DFT-r2SCAN gives PdF$_{2}$ (No. 61) a bulk elastic modulus of 34 GPa.